| compound | case | theory | remark | result |
|---|---|---|---|---|
| pristine (001) facet of C54-type TiSi2 | surface Si atom (bonded to 2 Si and 4 Ti, and to S of the adsorbate; 0.2 Å above the adsorbate-free surface's top heavy atom) beside reacted SF6 (split into F3S (on Si) and 3 × F (on Ti)), surface coverage 0.64 nm⁻² | PBEsol ΔSCF on r2SCAN+rVV10 geometries | its lab check passed, but had no case like this; the thin slab distorts; the surface is metastable, as it has a lower form; other products may be lower | core-level Si 2p3/2 binding energy (from the Fermi level, calibrated to one measured line) 99.39 eV; core-level Si 2p3/2 binding-energy shift (relative to the substrate's own line) 0.23 eV |
| amorphous SiO2 surface at a coverage of 4.1 OH per nm² | surface Si atom (bonded to 3 O, and to Si of the adsorbate; 3.3 Å below the adsorbate-free surface's top heavy atom) beside reacted SiCl2 (inserted into a surface Si-O bond), surface coverage 0.69 nm⁻² | PBEsol ΔSCF on r2SCAN+rVV10 geometries | its lab check passed, but had no case like this; one small patch, and a learned potential made the glass; the surface is metastable, as it has a lower form; other products may be lower | core-level Si 2p3/2 binding energy (from the vacuum level of the adsorbate-free surface, calibrated to one measured line) 108.06 eV; core-level Si 2p3/2 binding-energy shift (relative to the substrate's own line) -0.52 eV |